Compound & Symmetry & System & Method & Remark & Calculated direct band gap [eV] & experiment \\
\hline
Hf$_2$ZrTiO$_8$ & Pmm2 & - & PBEsol & - & 2.316 & - \\
HfV$_2$O$_7$ & Pa$\bar{3}$ & under biaxial strain of +2.4% in the (111) plane & HSE06 & - & 3.973 & - \\
WMo$_3$Se$_2$Te$_6$ & Pm & under biaxial strain of +1% in the (001) plane & HSE06@PBE & - & 1.329 & - \\
HfZrO$_4$ & P$\bar{4}$m2 & - & GW (G₀W₀@PBE) & - & 6.048 & - \\
BaCaZr$_2$O$_6$ & P4/mmm & P = 5 GPa & HSE06@PBE & - & 5.497 & - \\
NaNbS2 & P63/mmc & - & PBE & - & 1.369 & - \\
Ba$_2$LiScO$_4$ & P4/mmm & - & HSE06 & - & 3.193 & - \\
Mn$_2$HfTiO$_6$ & R3 & under biaxial strain of -1% in the (0001) plane & PBEsol & - & 0.839 & - \\
cubic BaTiO$_3$ & Pm$\bar{3}$m & P = 3 GPa & PBE & - & 1.941 & BaTiO3 (Pm-3m) at ambient pressure: band gap = 3.41 eV (thermal gap from high-temperature equilibrium conductivity (above 600 C), conductivity minimum vs PO2) \\
YScAl$_2$O$_6$ & P2$_1$/c & - & PBEsol & - & 3.265 & - \\
Ba$_2$HfPbO$_6$ & P4/mmm & P = 2.5 GPa & LDA & - & 0.806 & - \\
Pt2TlS3 & P-3m1 & +1.5% biaxial strain in the (0001) plane & GLLB-SC & - & 1.606 & - \\
InGaTe$_2$ & - & freestanding sheet & PBE & - & 1.455 & - \\
K$_2$Hg$_3$Te$_4$ & P$\bar{4}$3m & P = 1 GPa & PBEsol & doubtful: the gap is so narrow that the bands may be crossed or inverted & 0.122 & - \\
15R-ZnS & R3m & relaxed from R3m polymorph 2 & HSE06 & - & 3.272 & ZnS (zincblende, F-43m): band gap = 3.7 eV (300 K) \\
ScInGa$_2$O$_6$ & R3 & shear strain of +3% between the [1$\bar{1}$00] and [11$\bar{2}$0] directions & PBE & - & 3.010 & - \\
vacancy-ordered double perovskite Rb$_2$TeCl$_6$ & Fm$\bar{3}$m & under biaxial strain of -2.4% in the (001) plane & PBE0@PBE & - & 4.312 & - \\
GaS & - & freestanding sheet & PBE+D4 & - & 2.745 & - \\
Ag$_2$GaAlS$_4$ & I$\bar{4}$ & +2.4% (001) biaxial strain, out-of-plane dimension fixed & r²SCANh+D4 & - & 2.502 & - \\
SbTaCl$_8$ & Cmmm & P = 2 GPa & optB88-vdW & - & 1.351 & - \\
GeSi$_2$ & P$\bar{3}$m1 & - & HSE06 & - & 1.825 & - \\
GeBi$_2$Sb$_2$Se$_7$ & P3m1 & under biaxial strain of +1% in the (0001) plane & GLLB-SC & - & 0.474 & - \\
Ge$_2$S$_3$Se & - & freestanding sheet, lattice parameters set to Sn$_2$S$_3$Se values & r²SCAN & - & 1.034 & - \\
AlB3N4 & P-6m2 & at 6 GPa & HSE06 & - & 3.251 & - \\